Simulation summary

Within HSE06 at r2SCAN's lattice, interstitial N next to interstitial N in wurtzite GaN (space group P63mc) (charge 0, C1 symmetry, local vibrational mode: the 2nd highest of 7 found about its light atoms, mainly a stretch of N-N) is found to have a harmonic wavenumber of 1252 cm-1.